compound; symmetry; functional; result
SnF4; I4/mmm, no. 139; r²SCAN+rVV10; "average phonon frequency of the Sn atoms 217 1/cm; average phonon frequency of the F atoms 310 1/cm"
SnMgCu2Te4; P-42m, no. 111; r²SCAN+rVV10; "average phonon frequency of the Cu atoms 123 1/cm; average phonon frequency of the Mg atoms 237 1/cm; average phonon frequency of the Sn atoms 124 1/cm; average phonon frequency of the Te atoms 109 1/cm"